Computed values

Within r²SCAN on HSE06 geometries, a N atom occupying an O lattice site next to antisite Zn on the Ga sublattice in InGaZnO4 (IGZO) (P2/m) (Ga and Zn ordered in rows, charge +3, spin 1/2, on the O site with 1 Ga and 3 In at a mean 2.15 Å, about C1 symmetry, nucleus: Zn with 4 O at 1.94 to 2.19 Å, 3.01 Å from the atom with the most spin) is found to have a C_Q(⁶⁷Zn) of 27.9 MHz and a Voronoi atomic spin population ρ of 0.016 electrons.
A Cu atom occupying a Zn lattice site next to a vacant Zn site in B4 zinc oxide (charge -2, spin 1/2, about Cs symmetry, nucleus: Zn with 4 O at 1.94 to 1.97 Å, 3.29 Å from the atom with the most spin) was studied in PBEsol on HSE06 geometries, where its C_Q(⁶⁷Zn) equals -1.56 MHz and its Voronoi atomic spin population ρ equals 0.001 electrons.